Task: estimate the DFT (r2SCAN) result for Al5PtTi in P4/mmm, no. 123.
Answer: unit cell dimension a 4.163 Å, cell parameter along the c axis 6.595 Å, crystallographic density Dx 5.489 g/cm³ and average nearest-neighbor distance ⟨dNN⟩ 2.602 Å

Q: What does DFT-PBEsol give for RuYNaH6 in F-43m, no. 216?
A: The frequency of the lowest Γ-point optical mode (negative values denote imaginary frequencies) is 173.8 1/cm, the relative permittivity εr (electronic contribution, averaged over directions) is 5.533, the n_avg (long-wavelength limit, mean over directions) is 2.352 and the optical birefringence (extraordinary minus ordinary) is 0.000.

Q: What does hybrid DFT (HSE06) give for Pb3Sn3SeS5 in Cm (+1.5% biaxial strain in the (100) plane)?
A: The maximum first-shell bond length around lead is 2.795 Å and the strain perpendicular to the (100) plane is -0.953 %.

Task: estimate the DFT (r2SCAN) result for BiGa2Co4Nb4Sb in I-4, no. 82.
Answer: directionally averaged hole effective mass (harmonic mean) 0.647 m₀, highest Γ-point phonon frequency of the simulation cell 292.0 1/cm and ΔE_mix vs. I-42d Nb2Co2GaSb and I-42d Nb2Co2GaBi 1.817 meV/atom